DFT results

Cs4PoSe (P4/mmm) / r2SCAN+rVV10 / formation energy -1.20 eV/atom
Rh4Sn3P (Pm) / r2SCAN / formation energy -0.52 eV/atom
Ba2RhGa7 (P-4m2) / r2SCAN / formation energy -0.51 eV/atom
V3(P2O7)2 (P2_1/c) / r2SCAN+U / formation energy -2.50 eV/atom
ErSb2O4Cl (P4/mmm) / r2SCAN / formation energy -2.24 eV/atom
Co13Rh3 (P-6m2) / r2SCAN / formation energy 0.01 eV/atom
La21Fe8C12Bi7 (Fm-3m) / r2SCAN / formation energy -0.61 eV/atom
In12Ga7Sn (R-3) / r2SCAN / formation energy 0.09 eV/atom